When Mn3 O6 W1 [R-3] is calculated with HSE06, the computed E_gap is 3.0 eV. We ran r2SCAN on Bi1 In2 O5 [C2/c] and found that its computed E_gap is 0.0 eV. When As1 Ba1 F1 Zn1 [P4/nmm] is calculated with HSE06, the computed E_gap is 1.0 eV. We ran HSE06 on Ba1 Ca1 O2 [R-3m] and found that its computed E_gap is 3.9 eV. We ran r2SCAN on Ti2ON2 [P1] and found that its computed E_gap is 1.3 eV. We ran HSE06 on 3R-CuInO₂ and found that its computed E_gap is 1.7 eV. We ran HSE06 on C1 N4 O2 Rb1 [C2/c] and found that its computed E_gap is 2.4 eV. When LiInW2O8 [C2/c] is calculated with DD-r²SCANH with spin-orbit coupling, the computed E_gap is 5.5 eV. When AgZn2InTe4 [I-4] is calculated with G0W0 with spin-orbit coupling, the computed E_gap is 1.2 eV. We ran HSE06 on Ge2 Se1 Te1 [Pm] and found that its computed E_gap is 0.2 eV. When Ag6MgS4 [P42/nmc] is calculated with G0W0 with spin-orbit coupling, the computed E_gap is 1.7 eV. We ran HSE06 on Bi1 O4 Zr1 [P-1] and found that its computed E_gap is 2.3 eV. When S32 Sn1 Ti15 [R-3m] is calculated with r²SCANh, the computed E_gap is 0.5 eV. When Ag2 Hg1 S1 Sn1 Te3 [Cm] is calculated with HSE06, the computed E_gap is 0.5 eV. When Ga3 In1 Se4 [P3m1] is calculated with DD-r²SCANH with spin-orbit coupling, the computed E_gap is 1.9 eV. When Cd2 S3 Zn1 [Cmc2₁] is calculated with evGW0, the computed E_gap is 2.9 eV. We ran HSE06 on orthorhombic Nd₂S₃ (remark: 4f levels left out) and found that its computed E_gap is 1.5 eV. Experimentally, Nd2S3 (phase not stated) has a band gap of 2.7 eV. When sulvanite-type Cu₃NbTe₄ is calculated with HSE06, the computed E_gap is 1.6 eV. When C1 Mg1 N2 [R-3m] is calculated with DD-r²SCANH, the computed E_gap is 6.6 eV. We ran an optimally tuned hybrid with spin-orbit coupling on Cu2 Ga2 S3 Te1 [C2] and found that its computed E_gap is 1.9 eV. We ran G0W0 with spin-orbit coupling on La1 O11 Ta3 Zr1 [C2] and found that its computed E_gap is 5.3 eV. When Br9 Nb2 S4 Tl5 [Immm] is calculated with HSE06, the computed E_gap is 2.6 eV. When FeAs2O6 [P-31m] is calculated with HSE06, the computed E_gap is 2.4 eV. When monoclinic CoV₂O₆ is calculated with HSE06, the computed E_gap is 3.0 eV.